Computed values

GaPtCoSc (space group F-43m, cubic), (110) slab, thickness t = 8.7 Å; mTASK (remark: doubtful); work function 3.41 eV
copper indium telluride (space group I-42d, tetragonal), point defect Tl_In, 1 of 10 replaced; r²SCAN+D3(BJ)-ATM; calculated widest gap near the Fermi level 0.320 eV; calculated gap between filled and empty levels 0.320 eV; vs experiment: undoped CuInTe2 (chalcopyrite, I-42d): band gap 0.95 eV (298 K)
Ga3InN2As2 (space group R3m, rhombohedral); PET-MAD-S 1.6 (machine-learned potential); elastic constant C44 39.14 GPa; Poisson's ratio (Hill average) 0.319; Vickers hardness (empirical estimate) 5.379 GPa; longitudinal speed of sound in a polycrystal 4.779 km/s; transverse speed of sound in a polycrystal 2.463 km/s; elastic Debye temperature 314.8 K
AuBaSbTe3 (space group P21/m, monoclinic); PBEsol0; calculated widest gap near the Fermi level 1.166 eV; calculated gap between filled and empty levels 1.166 eV
ordered Hg0.6Zn0.4Se (space group Cm, monoclinic), point defect Bi_Hg (site 2 of 3), 1 of 9 replaced; HSE06; calculated widest gap near the Fermi level 1.012 eV; calculated gap between filled and empty levels 0.000 eV
Pd4SrSi4, (100) slab, around 8 Å in thickness, indices relative to the ordered structure's axes, outermost Pd exchanged for Pt; PBEsol; density of states within about 0.2 eV of the Fermi level 0.352 states/eV per atom
KGeTe3 (space group P-1, triclinic), (001) slab, thickness t = 13.0 Å; PBEsol; electron affinity 3.20 eV
TiSi3C4 (space group Cm, monoclinic), (010) slab, thickness t = 6.3 Å; HSEsol; ionization energy 5.51 eV
Sr2CoO2Cl2 (space group I4/mmm); r2SCAN (remark: doubtful: two programs disagree under PBEsol); density of states within about 0.4 eV of the Fermi level 0.099 states/eV per atom
Ba2ScBiO6 (space group R-3), neutral Li interstitial, 30-atom cell; HSEsol (remark: doubtful); calculated widest gap near the Fermi level 1.976 eV; net spin moment of the cell 1 μB
Zn2MgO3 (space group P-3m1, trigonal); MACE-MPA-0 (machine-learned potential); volume 10.0 Å³ per atom
In6TiSc5 (space group Immm, orthorhombic), (001) slab, thickness t = 19.9 Å; HSE06; work function 3.86 eV
K3F2Br (space group Immm, orthorhombic), (100) slab, thickness t = 4.3 Å; HSE06; ionization energy 6.13 eV
SnRuVTi (space group F-43m, cubic), (110) slab, thickness t = 6.7 Å; r2SCAN; magnetic moment 0.75 μB per atom
wurtzite gallium arsenide; HSE06; calculated widest gap near the Fermi level 1.370 eV; calculated gap between filled and empty levels 1.370 eV; vs experiment: GaAs (cubic, F-43m): band gap 1.42 eV (direct)
Sc2Ga2GeO8 (space group C2/m), neutral Sc-on-Ga antisite, 26-atom cell; LDA; calculated widest gap near the Fermi level 3.090 eV; calculated gap between filled and empty levels 3.090 eV
eta-manganese(II) nitride, (110) slab, thickness t = 7.9 Å; r2SCAN (remark: not the ground state); work function 3.56 eV
Ni2Cu2PtNb (space group Imm2, orthorhombic); r²SCAN+rVV10 (remark: doubtful: it includes the strain energy of another functional's geometry); energy of mixing from NbPtCu4 and NbPtNi4 in the F-43m structure 2.182 meV/atom
Mg8Pd2Sn3 (space group Cmmm), neutral Mg vacancy (7-fold site), 26-atom cell; LDA; density of states within about 0.4 eV of the Fermi level 0.329 states/eV per atom
Al2Pt8Si (space group P-1, triclinic), point defect Cu_Pt (10-fold site), 1 of 24 replaced; PET-OMat-S (machine-learned potential); substitution energy 0.24 eV
CuAg9 (space group P4/m, tetragonal), (101) slab, thickness t = 6.8 Å; PBEsol (remark: doubtful: the k-mesh, or the interpolation on it, may be too coarse); density of states within about 0.2 eV of the Fermi level 0.261 states/eV per atom
RhMo2Ta3 (space group Cmmm, orthorhombic); r2SCAN; volume 16.3 Å³ per atom
Pt2YbB (space group P6222, hexagonal); r²SCAN+SOC; calculated band gap 0.00 eV
Al3CuFe2 (space group P4/mmm, tetragonal); LDA; magnetic moment 0.07 μB per atom